DFT results

## bixbyite In₂O₃, Zn_In–C_O, charge +3, C1 symmetry, local vibrational mode: the 3rd highest of 3, mainly a stretch of Zn-C
DFT-r2SCAN results
modal KE fraction (O neighbour, 1.29 Å from defect C): 0.35
modal KE fraction (O neighbour, 1.28 Å from defect C): 0.33
kinetic energy distribution (KED) fraction for the C atom in the defect: 0.29
angle of the mode eigenvector to a ⟨100⟩ axis at the defect's carbon atom: 3 deg

## bond scission of adsorbed CH₃CH₂C that gives CH₃CHC* and H* on ruthenium (10-15)
rev-vdW-DF2 results
carbon-hydrogen distance in the activated complex (bond being broken): 1.58 Å
imaginary frequency of the transition state (magnitude, rigid slab): 851 cm-1
net Bader charge of the adsorbate at the transition state: -0.53 e
ZPE correction to the forward barrier: -0.11 eV

## the gas-phase oxidative addition CoCl2 + HCl → CoHCl3
CCSD(T)//ωB97X-D3(BJ) results
remark: the same calculation in ωB97M-V missed its lab check on transition metals' reaction enthalpies; spin-contaminated; a large T1 diagnostic; a species has a lower, rearranged form
enthalpy change from reactants to products at 298 K: 171.2 kJ mol⁻¹

## one additional Li atom in a low-density amorphous SiO₂ network, charge +1 e, most stable site in each amorphous cell, cell-averaged
DFT-r2SCAN results
remark: the glass is a bond-switching model
net Bader charge of Li: 0.92 e
total spin moment of the cell: 0 μ_B

## gaseous MoF3(NH2), name: amidotrifluoromolybdenum
B2GP-PLYP-D3(BJ)//ωB97X-D3(BJ) results
remark: not checked against measurements; spin-contaminated
vertical IE: 8.91 eV
vertical electron affinity EA_v: 0.43 eV

## substitutional N on the O site in amorphous In-Ga-O (In:Ga = 1:2), O site originally coordinated by three Ga at 1.93, 1.95 and 1.97 Å and one In at 2.15 Å
DD-PBE0 results
remark: a learned potential made the glass; not checked against measurements, and a related check on crystals missed; a single hole may be bound too weakly; one site in one model; may include the glass's own relaxation; includes a lasting rearrangement of the glass
donor ionization energy (+/0): 1.28 eV
(0/−) charge transition level below the CBM: 1.08 eV
(+/0) charge transition level above the VBM: 2.72 eV
acceptor ionization energy (0/−): 2.92 eV

## AlMe3 adsorbed on amorphous Si2N2O with 1.7 NH2, 3.4 OH and 3.4 NH per nm², coverage 0.85 × 10¹⁴ cm⁻², molecular state
ωB97M-V//r2SCAN+rVV10 results
remark: not checked against measurements; one small patch, and a learned potential made the glass; counts from the monomer, though the vapour can be largely dimers; the surface is metastable, as it has a lower form
E_ads (negative for stable adsorption): -1.38 eV

## bare cubic TaN(100), distorted, surface N atom (bonded to H and Ta; 1.7 Å above the adsorbate-free surface's top heavy atom) beside reacted H2O (split into OH (on Ta) and H (on N)), coverage 0.65 per nm²
r2SCAN on r2SCAN+rVV10 geometries results
remark: the thin slab distorts; the surface is metastable, as it has a lower form; other products may be lower
ground-state Bader charge of N: -1.28 e
final-state Bader charge of N, including the core-hole charge: -1.20 e